First-principles data

orthorhombic ZrGe₂ (space group Fddd) by DFT (r2SCAN) → density 7.24 g/cm3, energy above the convex hull of competing phases 90 meV atom⁻¹, atomisation energy per atom 5.02 eV atom⁻¹, D(EF) 0.33 per eV per atom
tetragonal AgYTe₂ (space group P-42₁m) by DFT (r2SCAN) → density 6.27 g/cm3, energy above the convex hull of competing phases 4 meV atom⁻¹, atomisation energy per atom 3.98 eV atom⁻¹; vs experimental value: density = 6.45 g/cm³ (tetragonal, AgGdTe2 type, X-ray)
orthorhombic Sn₇TiO₁₆ (space group Immm) by DFT (r2SCAN) → density 6.61 g/cm3, energy above the convex hull of competing phases 15 meV atom⁻¹, atomisation energy per atom 5.08 eV atom⁻¹
tetragonal Pt₉Mn₂Ta (space group P4/mmm) by DFT (r2SCAN) → density 18.61 g/cm3, energy above the convex hull of competing phases 16 meV atom⁻¹, atomisation energy per atom 6.08 eV atom⁻¹, D(EF) 0.71 per eV per atom